DFT results

Within r²SCAN+rVV10, Si(OEt)4 adsorbed on bare Si0.5Ge0.5(100), with buckled dimers (p(2×2)) (coverage 0.82 per nm², intact) (remark: this method missed its lab check; one random arrangement of the alloy) is found to have an electronic adsorption energy ΔE<sub>ads</sub>, exothermic negative of -1.62 eV.
A free-standing [110] NW (diameter 1.02 nm) of Cu (copper) in Fm-3m (18 atoms/cell, 300 K, I ∥ wire axis) was studied in PBEsol on rescaled r²SCAN geometries (remark: not checked against measurements), where its ballistic-limit conductance (chemical potential shift Δμ = -0.2 eV) equals 12.5 G₀, its ballistic-limit conductance (chemical potential shift Δμ = -0.1 eV) equals 11.2 G₀, its ballistic-limit conductance (chemical potential shift Δμ = +0.1 eV) equals 11.3 G₀ and its ballistic-limit conductance (chemical potential shift Δμ = +0.2 eV) equals 13.0 G₀.
Within B2GP-PLYP-D3(BJ)//ωB97X-D3(BJ), the reaction PH(NH<sub>2</sub>)(g) + e⁻ → P(NH<sub>2</sub>)⁺(g) + H⁻(g) + e⁻ (remark: not checked against measurements; a structure keeps a stray imaginary mode) is found to have a 0 K thermochemical threshold energy of 10.10 eV.
the reaction Al(CH3CH(CH2)CH3)(CH2CHCH2)* → Al(CH3CH(CH2)CH3)* + CH2CHCH2* on Al/Co-terminated CoAl(110) was studied in rev-vdW-DF2 (remark: this method puts whole depositions too far uphill), where its ΔE of reaction with adsorbates at infinite separation equals -0.22 eV.
An H on metal at an O vacancy holding two H (charge 0) in a-InGaZnO<sub>4</sub> at a low density of 5.53 g/cm³ was studied in LAK on r²SCAN geometries (remark: such values missed their lab check, which had only other elements; a learned potential made the glass; some sites aren't minima in HSE06; some sites include a lasting rearrangement of the glass), where its size of the quadrupole coupling C_Q of ²H (mean over the 3 sites where it's bonded to 1 In and 1 Ga) equals 0.072 MHz and its size of the quadrupole coupling C_Q of ²H (mean over the 4 sites where it's bonded to 1 In and 1 Zn) equals 0.069 MHz.
Within r²SCAN+rVV10, HNEt2 adsorbed on bare TiN(100) (adsorbed without dissociation, 0.86/nm²) (remark: this method missed its lab check) is found to have an electronic adsorption energy ΔE<sub>ads</sub>, exothermic negative of -1.15 eV.
The removal of one surface atom as GeF(g) on Ge(100)-p(2×2) + 4.7 HF/nm², adsorbed on the bare buckled-dimer surface (surface unit cell of 1.28 nm²) was studied in r²SCAN+rVV10 (remark: not checked against measurements; a rebuilt layer, which a real surface needn't reach; an upper bound), where its removal energy at the easiest site found, with any ligands taken from the surface equals 5.08 eV.
The reaction O-H* + AlMe3 → O-AlMe2* + CH4 (AlMe3 = trimethylaluminium) at a full inhibitor layer of bis(dimethylamino)dimethylsilane (bound by SiMe2(NMe2)2 + H* → SiC4H12N* + C2H7N; 1.8 per nm²), less one molecule per cell, on amorphous Al2O3 with 7.2 OH per nm² (1.11 nm² cell) was studied in r²SCAN+rVV10 (remark: one patch of a glass that a learned potential made; the slab has a lower form), where its length of the reacting H–C bond in the transition-state structure equals 1.35 Å, its length of the reacting Al–O bond in the transition-state structure equals 2.88 Å, its length of the reacting O–H bond in the transition-state structure equals 1.29 Å and its length of the reacting Al–C bond in the transition-state structure equals 2.15 Å.
Within DD-PBE0 on HSE06 geometries, the point defect V<sub>O</sub> in m-hafnium oxide (charge -1, spin 1/2, on the O site with 4 Hf at a mean 2.20 Å, about C1 symmetry, nucleus: O with 3 Hf at 2.04 to 2.12 Å, 5.14 Å from the atom with the most spin) is found to have an isotropic hyperfine parameter a for ¹⁷O of -7.09 MHz, an electron–nuclear dipolar coupling constant T for ¹⁷O (A∥ = A<sub>iso</sub> + 2T) of -0.64 MHz, a ¹⁷O NQCC of -0.88 MHz and a Voronoi atomic spin population ρ of 0.005 electrons.
A Si atom (in SiH3; bonded to 3 H, and to Si of the surface) of reacted SiH3Cl (split into SiH3 (on Si) and Cl (on Si)) on unpassivated silicon (100) in the p(2×2) tilted-dimer structure (at a coverage of 0.85/nm²) was studied in r²SCAN ΔSCF on r²SCAN+rVV10 geometries (remark: not checked against measurements; other products may be lower), where its Si 2p3/2 binding energy shift relative to Si bonded to 3 H and Cl in gas-phase SiH<sub>3</sub>Cl equals -2.89 eV, its initial-state part of the Si 2p3/2 shift (relative to Si bonded to 3 H and Cl in gaseous SiH3Cl) equals -0.57 eV and its final-state (screening) part of the Si 2p3/2 shift (relative to Si bonded to 3 H and Cl in gaseous SiH3Cl) equals -2.32 eV.
cyclo[C(CH<sub>2</sub>CH<sub>3</sub>)(O)CHCHCHCH]_ad → CH<sub>3</sub>CH<sub>2</sub>C(O)CHCHCHCH_ad on the (0001) surface of Ru was studied in RPBE//rev-vdW-DF2, where its E<sub>a</sub> from the adsorbed reactant equals 0.72 eV.
the CsCl-type RuAl(110) / about 10 Å of melt-quenched W2C / CsCl-type RuAl(110) junction (energetically most favorable of 3 small supercell samples, bottom-to-top layer order, in-plane alignment with close-packed rows parallel) was studied in r2SCAN (remark: this method missed its lab check; a learned potential made the glass; it has moments that may be an artifact), where its rigid work of separation at the weakest rigid cut equals 4.57 J m-2, its relaxed work of separation at the weakest unrelaxed cut equals 4.39 J m-2, its rigid work of separation (between the lower RuAl and the W2C) equals 5.52 J/m² and its rigid work of separation (between the W2C and the upper RuAl) equals 5.31 J/m².
Within B2GP-PLYP-D3(BJ)//ωB97X-D3(BJ), the gas-phase dissociation AlH(nPr) → AlH + nPr (remark: not checked against measurements) is found to have a bond dissociation energy at 0 K of 1.75 eV.
Within ωB97M-V/SMD//B3LYP-D4, aqueous H<sub>2</sub>O<sub>2</sub>/F⁻ oxidation of the Si-Ge bond in a Si(GeH<sub>3</sub>)(OH)<sub>2</sub>-GeH<sub>3</sub> cluster representing SiGe (stepwise oxidation mechanism, with 3 additional explicit waters, etchant as a preformed complex at 1 M) (remark: this method missed its lab check) is found to have a ΔG(separated reactants → reactant complex) at 25 °C of 7.1 kJ mol⁻¹, a Gibbs energy of activation Δ‡G for TS1 measured from the isolated reactants (formation of the Si-F bond, 25 °C) of 28.5 kJ mol⁻¹, a G(first intermediate, adduct) − G(separated reactants) at 25 °C of 17.1 kJ mol⁻¹, a Gibbs free energy of the second intermediate (bond cleaved, new group on the central atom) relative to the separated reactants at 25 °C of -1.7 kJ mol⁻¹, a Gibbs energy of the third transition state relative to the separated reactants (Ge-O forms, O-O breaks and 2 H transfers, 25 °C) of 49.2 kJ/mol and a relative free energy of the product complex (PC) at 25 °C, with the sum of the isolated reactants set to zero of -456.4 kJ mol⁻¹.
Within ωB97M-V/SMD//B3LYP-D4, the Si–N scission reaction between F⁻ and a water-solvated silicon nitride cluster (Si(NHSiH<sub>3</sub>)<sub>2</sub>(NH<sub>2</sub>)-NHSiH<sub>3</sub>) (3 additional explicit H₂O, etchant at 1 mol L⁻¹, associative reaction path) (remark: this method missed its lab check) is found to have a relative free energy of the product complex (PC) at 25 °C, with the sum of the isolated reactants set to zero of 0.3 kJ mol⁻¹.
Within LAK on r²SCAN geometries, an In atom (neighbours O at 1.99, 2.09, 2.15, 2.17 and 2.23 Å; nearest metal Zn at 2.93 Å; 2.33 Å from the defect) at an O vacancy (charge +2; the missing O was bonded to 3 In and 1 Zn; nearest metals In at 2.3 Å, In at 2.3 Å, Zn at 2.6 Å, In at 2.6 Å and In at 3.7 Å) in amorphous In-Ga-Zn oxide (In:Ga:Zn = 5:1:3) (remark: such values missed their lab check, which had only other elements; a learned potential made the glass; the sign means little, as η is near 1) is found to have a ¹¹⁵In NQCC (C_Q) of -269 MHz and an electric-field-gradient (EFG) asymmetry η of 0.90.